Simulation summary

When BeCdHgTe3 (Cm) is calculated with MN12-SX, the mean electron mass is 0.12 m_e.
We ran mBEEF on Al3BNP3 (Cm) and found that its mean electron mass is 0.24 m_e.
When tetragonal CuCd2AlTe4 (I-42m, #121) is calculated with GAM, the mean electron mass is 0.07 m_e.
When monoclinic HfGeN2O (Cc, #9) is calculated with PBEsol, the mean electron mass is 0.64 m_e.
We ran r2SCAN on monoclinic Cu2CdSiS3Se (Cm, #8) and found that its mean electron mass is 0.19 m_e.
When tetragonal InB4PSb4 (I-4, #82) is calculated with PBEsol, the mean electron mass is 0.35 m_e.
We ran PBEsol on monoclinic BaTiS4 (C2/c, #15) (+2% (100) biaxial strain) and found that its mean electron mass is 2.59 m_e.
We ran PBEsol on B-Ta2O5 and found that its mean electron mass is 1.80 m_e.
We ran r2SCAN on Zn2HfSiO6 (R3) and found that its mean electron mass is 0.38 m_e.
When monoclinic C10H10F6IN2P (C2/m, #12) (-0.5% (100) biaxial strain) is calculated with r2SCAN+D3(BJ) (remark: doubtful), the mean electron mass is 2.42 m_e.
We ran r2SCAN+rVV10 on orthorhombic C26H18N4Ni (Cmc21, #36) (under 6 GPa) and found that its mean electron mass is 1.71 m_e.
We ran rVV10 on C4H6N4O3Se2 (P-1) (-2.4% biaxial strain in the (100) plane) and found that its mean electron mass is 3.52 m_e.
We ran r2SCAN on tetragonal ordered Cs0.25K0.25Na0.5MgP (I4mm, #107) and found that its mean electron mass is 0.24 m_e.
We ran HSE06 on MgLa2GeO6 (R-3) (-2% biaxial strain in the (0001) plane) and found that its mean electron mass is 0.92 m_e.
We ran PBEsol on Y2CuAgSe4 (Pm) (+2.4% biaxial strain in the (001) plane, other dimensions held) (remark: doubtful) and found that its mean electron mass is 0.20 m_e.
When CsNaBi2Ti4O12 (Amm2) is calculated with PBEsol (remark: doubtful), the mean electron mass is 0.54 m_e.
When monoclinic NaHSe (P21/m, #11) (sheared by +0.75% between the [001] and [010] axes) is calculated with TASK, the mean electron mass is 0.73 m_e.
We ran PBEsol on Al2GaPAs2 (Imm2) (remark: doubtful: the differences between the cells may be largely numerical noise or rounding) and found that its mean electron mass is 0.32 m_e.
We ran rev-vdW-DF2 on C3S2 (Cmce) and found that its mean electron mass is 1.32 m_e.
When triclinic MnTiF6 (P-1, #2) ((010) plane strained biaxially by -3%, remaining dimensions unchanged) is calculated with PBEsol (remark: doubtful), the mean electron mass is 3.28 m_e.
When monoclinic La2Zr2O7 (C2/m, #12) is calculated with r2SCAN, the mean electron mass is 0.54 m_e.
We ran AM05 on tetragonal ordered MgZr0.75Ti0.25O3 (P4/mmm, #123) (under 2 GPa) and found that its mean electron mass is 0.28 m_e.
When trigonal BeCd5Te6 (P3m1, #156) is calculated with PBEsol, the mean electron mass is 0.08 m_e.
When MgCdTe2 (Amm2) is calculated with r2SCAN-L, the mean electron mass is 0.19 m_e.
We ran rev-vdW-DF2 on monoclinic SO3 (P21/c, #14) (uniaxial strain ∥ [001]: -2%) and found that its mean electron mass is 0.82 m_e.
When α-cristobalite GeO2 (P41212) (-2.4% uniaxial strain along [110]) is calculated with r2SCAN, the mean electron mass is 0.44 m_e.
When orthorhombic LiHTe (Pmc21, #26) is calculated with PBEsol (remark: doubtful), the mean electron mass is 0.45 m_e.
We ran EV93 on monoclinic C6H18SSi2 (C2/c, #15) (under 2 GPa) and found that its mean electron mass is 0.61 m_e.
When Pb7STe6 (C2/m) (-0.5% biaxial strain in the (001) plane) is calculated with PBEsol (remark: doubtful), the mean electron mass is 0.12 m_e.
When C10H4Cl5NO2S (P-1) (-1% uniaxial strain along [001]) is calculated with r2SCAN+D3(BJ) (remark: doubtful), the mean electron mass is 4.85 m_e.
When cubic Cs2InCrBr6 (Fm-3m, #225) is calculated with PBEsol (remark: not the ground state), the mean electron mass is 0.41 m_e.
When rock-salt AlN (uniaxial strain ∥ [110]: -1%) is calculated with PBEsol, the mean electron mass is 0.39 m_e.